First-principles data

optB88-vdW gives a sheet of Ta2CSb2 (space group R-3m) (1 layer) a computed E$_g$ of 0.00 eV. DFT (PBEsol) gives rhombohedral WPt$_5$ (space group R32, no. 155) a computed E$_g$ of 0.00 eV.